Task: estimate the HSE06 result for Ra$_{2}$NpS$_{4}$ [Pbam, No. 55].
Answer: calculated min. direct gap 2.45 eV

Task: estimate the r2SCAN result for CaHfGeO$_{5}$ [C2/c, No. 15].
Answer: calculated min. direct gap 4.52 eV and calculated E$_{g}$ (with SOC) 4.51 eV

Task: estimate the HSE06 result for monoclinic Na3Ca2USe6 [C2/m].
Answer: calculated min. direct gap 2.41 eV

Task: estimate the HSE06 result for wurtzite AlN.
Answer: calculated min. direct gap 5.60 eV and calculated E$_{g}$ (with SOC) 5.60 eV
As measured, it has a band gap of 6.2 eV (wurtzite, 300 K, direct) and a band gap of 6.2 eV (2H, 300 K).

Q: What does r²SCAN+U give for trirutile-type Li$_{2}$MoF$_{6}$?
A: The calculated min. direct gap is 1.93 eV.

Task: estimate the HSE06 result for SrAsSe3 [P21/c].
Answer: calculated min. direct gap 2.50 eV and calculated E$_{g}$ (with SOC) 2.36 eV

Task: estimate the HSE06 result for Cm$_{2}$SCl$_{4}$ [C2/c, No. 15].
Answer: calculated min. direct gap 4.71 eV and calculated E$_{g}$ (with SOC) 4.40 eV

Q: What does r²SCAN+rVV10 give for C$_{11}$H$_{11}$F$_{2}$NO$_{3}$ [P2$_{1}$, No. 4]?
A: The calculated min. direct gap is 4.14 eV.